First-principles data

- CH3CHO adsorbed on Cu(111): rev-vdW-DF2 closest O(ads)–Cu(surf) contact 2.18 Å, longest C-H bond length in the adsorbate 1.12 Å, d(C–C) in the adsorbate 1.49 Å, C–O bond length in the adsorbate 1.23 Å